formula  space group  functional  remark  ΔH$_{f}$ [eV atom⁻¹]
Ti3ZrC3  Cmcm  LDA  doubtful: it includes the strain energy of another functional's geometry  -0.79